First-principles data

MoW₃Se₅Te₃ [#156] was studied in PBE0@PBE, where its theoretical largest energy gap near the Fermi level equals 1.444 eV and its theoretical occupied-unoccupied gap equals 1.444 eV.
Be substituting for Al (next to 4 As) in Al3PAs2 [I-4m2] (1 in 15) was studied in r2SCAN+D3(BJ), where its theoretical largest energy gap near the Fermi level equals 1.741 eV and its theoretical occupied-unoccupied gap equals 0.000 eV.